| Compound | Space group | System | Functional | Result |
|---|---|---|---|---|
| In5GaP4As2 | P3m1 | neutral O interstitial, 36-atom cell, from the pure elements | DFT (PBEsol) | defect formation enthalpy ΔHf -1.5 eV |
| Cd4HfSnO8 | P2/m | neutral Cd interstitial, 28-atom cell | TASK | theoretical width of the largest electronic gap close to EF 1.815 eV; theoretical energy gap between occupied and unoccupied states 0.000 eV |
| FeCoNi4 | #25 | - | PET-OMat-S (machine-learned potential) | min. optical phonon freq. at Γ (imag. as negative) 98.91 cm-1 |
| (110)-oriented Sc2W2C3 surface | #12 | 9.1 Å film | r²SCAN+SOC | mean density of states in a window of roughly ±0.2 eV centred on EF 0.534 states/eV per atom |